First-principles data

formula & space group & case & functional & remark & result \\
\hline
perovskite ZnGeO3(001) & Pnma, #62 & 5.0 Å slab & r2SCAN meta-GGA & - & VBM depth below vacuum 6.9 eV \\
LaSe2 (lanthanum selenide) & P21/c, #14 & (001) slab, 12.6 Å slab & HSE06 hybrid DFT & - & theoretical minimum direct band gap 1.824 eV \\
Mn3N2 & R-3c & (0001) surface, 6.8 Å film & AM05 & doubtful: it includes the strain energy of another functional's geometry & E_surf 1.1 J/m^2 \\
InGa4P4Sb & Imm2 & - & HSE06 hybrid DFT & - & theoretical minimum direct band gap 0.836 eV \\
ordered Hf1.5Ti1.5In & Pmm2, #25 & - & r2SCAN meta-GGA & - & V/N 20 A^3/atom \\
ordered In0.6Ga0.4P0.2Sb0.8 & Imm2, #44 & substitutional Sn impurity at the Sb site (site 1 of 4), site fraction 1/12 & r2SCAN meta-GGA & - & lattice parameter along the a axis 4.388 angstrom; unit-cell parameter b 4.423 angstrom; unit-cell parameter c 31.56 angstrom; average distance from the dopant site to its 4 nearest neighbors 2.629 angstrom; lattice volume change on a per-atom basis 0.016 % \\
Fe-Ni-Cu compound Fe5Ni6Cu & Cmmm, #65 & (010) slab, 15.8 Å slab & r2SCAN meta-GGA & - & workfunction 4.7 eV \\
Cu4Si (copper silicide) & I4/m, #87 & (110) slab, 7.9 Å slab & rev-vdW-DF2 & - & workfunction 4.3 eV \\